Calculated properties

compound, case, functional, remark, result
amorphous oxide of In and Ga in the atomic ratio 1:1, "O atom (neighbours Ga at 1.85 Å (which has 5 O), In at 2.01 Å (5 O), In at 2.25 Å (6 O)), quenched sample no. 1, free of defects, convolved with a 1 eV broadening function, energies calibrated on the observed peak of ZnO", r²SCAN with a full core hole, such values missed their lab check; a learned potential made the glass, peak energy of the O K-edge absorption (5th of 5 peaks) 546.8 eV
amorphous InGaZnO4 of low density (5.24 g/cm³), "O atom (neighbours Ga at 1.87 Å (which has 4 O), Zn at 1.96 Å (4 O), In at 2.04 Å (5 O)), defect-free, quenched sample 3, 1 eV broadening, energy scale calibrated to ZnO's measured peak", LAK with a full core hole on r²SCAN geometries, such values missed their lab check; a learned potential made the glass, peak energy of the O K-edge absorption (5th of 5 peaks) 545.7 eV
amorphous In-Ga-Zn-O (In:Ga:Zn = 4:2:3), "O atom (neighbours Ga at 1.89 Å (which has 5 O), Zn at 2.08 Å (5 O), In at 2.10 Å (6 O), In at 2.26 Å (6 O)), quenched sample no. 4, free of defects, convolved with a 1 eV broadening function, energies calibrated on the observed peak of ZnO", r²SCAN with half a core hole, such values missed their lab check; a learned potential made the glass, peak energy of the O K-edge absorption (5th of 6 peaks) 543.2 eV; peak energy of the O K-edge absorption (6th of 6 peaks) 546.5 eV